PBEsol ΔSCF on r²SCAN geometries gives the complex formed by a Ga vacancy defect and an O vacancy defect in indium gallium zinc oxide in P2/m (Ga and Zn ordered in rows, charge -1, on the O site with 2 Ga at 1.88 to 2.15 Å and 2 Zn at 1.97 Å, atom: Zn with 4 O at 1.92 to 2.12 Å, 2.2 Å from the defect) (remark: such values missed their lab check, which had only other elements) an EB(Zn 2p) − EB(Zn 2p, perfect crystal) of 0.61 eV.
rev-vdW-DF2 predicts that the band of the Hf-O stretch of OH bonded to Hf (one mode per cell) at the reacting site after the step O-HfCl3* + H2O → O-HfCl2(OH)* + HCl (earlier: HfCl4 binds at O-H and loses Cl as HCl) on α-cristobalite SiO2(101) with a single-silanol density of 4.9 nm⁻² (1.6 nm² cell) (remark: such values missed their lab check in r2SCAN+rVV10; the product may have lower forms; less sure, as it couples to atoms that were held) has a harmonic normal-mode frequency of 561 cm^-1.